Simulation summary

Within r²SCAN, Ag2TaNbO6 (C2/m) is found to have a magnetization M of 0.00 Bohr magnetons per atom.

Ba2PoO4 (I4/mmm) was studied in HSE, where its magnetization M equals 0.00 Bohr magnetons per atom.

CsBi2ClF6 (C2/m) was studied in r2SCAN+rVV10, where its formation energy equals -2.52 eV per atom.

lithium mercury aluminum phosphide (Li2Hg2AlP3) (Imm2) was studied in r²SCAN, where its electron DOS mass equals 0.10 m₀, its electron effective mass in the lightest direction equals 0.09 m₀, its m*e along the heaviest axis equals 0.13 m₀, its energy separation to the next conduction band at the CBM equals 1.36 eV, its density of states effective mass of holes mdh equals 0.47 m₀ and its effective hole mass mh* along the direction of smallest mass equals 0.13 m₀.

Within r²SCAN, Zr3O4F4 (P-6) is found to have an optical dielectric constant of 3.48, a lowest zone-center optical phonon frequency of 86 cm⁻¹, a highest Γ-point phonon frequency including LO–TO splitting of 869 cm⁻¹ and a mean wavenumber of the polar vibrational modes of 101 cm⁻¹.

Within r2SCAN+rVV10, CsI3Cl2 (Amm2) is found to have a ρ of 4.15 g cm⁻³ and an atomization energy per atom of 2.18 eV per atom.

Th2PaPt4 (P-1) was studied in r²SCAN, where its electron group velocity at the Fermi surface equals 2.44 10⁵ m/s.

Within anisotropic Eliashberg theory in r2SCAN, CePt5Si (P4/mmm) is found to have an anisotropic Eliashberg Tc (r2SCAN) of 0.0 K.

CsGeF3 (R3m) was studied in HSE, where its computed electronic band gap equals 5.18 eV.

Within r2SCAN, of the electrons alone, at long wavelengths, NaBeBO3 (P63/m) is found to have a Δn of 0.097 and a refraction index of 1.584.

Lu3ScS2Br4 (P3m1) was studied in r2SCAN+rVV10, for the best-conducting or the mean polarisation, where its lowest plasmon energy for the most conductive or the average polarisation equals 19.46 eV.

half-Heusler MgAuSn (F-43m) was studied in r²SCAN, where its ratio of the second-largest to the largest principal plasma energy equals 1.

Within r2SCAN+rVV10, potassium barium silver oxide (KBa2AgO4) (I4/mmm) is found to have a computed electronic band gap of 1.93 eV.

Y2Te5O13 (P-1) was studied in r2SCAN+rVV10, where its formation energy equals -1.91 eV per atom.

SrBeH4 (I41/amd) was studied in r2SCAN+rVV10, where its mean atomic volume equals 10.5 Å³/atom.

LaRuSi2P (I4mm) was studied in r²SCAN, where its formation energy equals -0.88 eV per atom.

potassium niobium sulfide (K3NbS4) (I-43m) was studied in an independent-particle absorption spectrum (r2SCAN+D3, shifted to HSE06's gap) (remark: on HSE06's gap), where its reciprocal dispersive power equals 9.8.

yttrium chromium oxide (Y2CrO6) (C2/c) (temperature: 300) was studied in r²SCAN, where its fractional four-phonon contribution to the inverse lifetime of heat-carrying phonons at 300 K from Boltzmann transport theory at the r2SCAN level equals 24 % and its phonon MFP at 50% of cumulative κL at 300 K from the Boltzmann transport equation with r2SCAN equals 3.6 nm.

Within r²SCAN, zirconium tin fluoride (ZrSnF6) (R-3) is found to have a magnetization M of 0.00 Bohr magnetons per atom.

Within r2SCAN+rVV10, K2Mo3As3 (P-6m2) is found to have a ρ of 5.04 g cm⁻³, a decomposition energy (negative if stable) of -3 meV/atom, an atomization energy per atom of 4.05 eV per atom and a density of states at the Fermi level of 0.35 per eV per atom.

LiRe2 intermetallic (P63/mmc) was studied in r²SCAN, where its computed electronic band gap equals 0.00 eV.

defect chalcopyrite HgGa2Te4 (I-4) was studied in HSE, where its computed minimum direct band gap equals 1.47 eV.

Within r²SCAN, CsCd4P3 (P4/mmm) is found to have a formation energy of -0.30 eV per atom.

Within PBEsol, for one domain at 0 K, ZnCl2 (P3121) is found to have an unsigned longitudinal piezoelectric modulus d in the c direction of 0.0 pC/N.